Calculated properties

triclinic BiK2S2 in P-1, no. 2
functional: HSE06
computed E_gap: 2.10 eV

FeZr4Ru3Te4 in P-43m
functional: HSE06
computed E_gap: 1.68 eV